the gas-phase silylation Al(CH3)2Cl + Si2H6 → Al(SiH3)(CH3)2 + SiH3Cl by PBE0-D3(BJ)//ωB97X-D3(BJ) (remark: not checked against measurements) => heat of reaction ΔH at 298 K 82.4 kJ mol⁻¹